DFT results

Q: What does PET-MAD-S 1.6 (machine-learned potential) give for AuNa2Ag in I-4m2 (remark: doubtful: the cell and its end members may not have kept one structure)?
A: The energy of mixing ΔE_mix (reference states: AuAg3 and AuNa3, both in space group I4/mmm) is -33.55 meV per atom.